r2SCAN-L predicts that tetragonal SnPd₄Ca₂Si₃ [P-4m2, No. 115] has a density of states N(E) averaged over approximately EF ± 0.4 eV of 0.470 states/eV per atom.
vdW-DF3-opt2 gives tetragonal KHBr₂ [I4/mcm, No. 140] a Voigt–Reuss–Hill shear modulus of 8.50 GPa, a VRH Young's modulus of 21.63 GPa, an elastic stiffness c11 of 32.03 GPa, an elastic stiffness c12 of 16.08 GPa, an elastic stiffness c13 of 8.73 GPa and an elastic stiffness c33 of 19.49 GPa.
HSE12s+SOC gives a sheet of In7GaSe8 [Cm] (2 layers) a calculated minimum direct band gap of 1.863 eV.
rMS-RPBEl predicts that a neutral strontium monovacancy (VSr) (site 1 of 2) in orthorhombic Al₃TaLaSr₃O₁₂ [Amm2, No. 38] (40-atom supercell, referenced to the pure elements) (remark: doubtful: it includes the strain energy of another functional's geometry) has a ΔEf of 8.31 eV.
HISS gives a (110)-oriented tetragonal BeSr₃N₂O surface [P4/mmm, No. 123] (film thickness 10.6 Å) a valence band maximum below the vacuum level of 3.52 eV.
DFT-PBEsol predicts that titanium-site tantalum (TaTi) in monoclinic Al₇Ti [P2/m, No. 10] (1/4 substitution) has a density of states N(E) averaged over approximately EF ± 0.4 eV of 0.470 states/eV per atom.
DFT (LDA) gives a (10-10)-oriented trigonal CrLiRb₂I₆ surface [P-3m1, No. 164] (film thickness 13.6 Å) a valence band maximum below the vacuum level of 5.05 eV.
DFT-HSE06 gives germanium-site tin (SnGe) (6-fold site) in tetragonal OsLaGe₃ [I4mm, No. 107] (doped with 3.7% tin) a density of states N(E) averaged over approximately EF ± 0.4 eV of 0.292 states/eV per atom.